rhombohedral BiIn₃B₄O₁₂ (R-3c, rhombohedral) by DFT (r2SCAN) → magnetization M 0.00 μB per atom
rhombohedral Mn₃SbON₃ (R3m, rhombohedral) by SCAN → magnetization M 0.00 μB per atom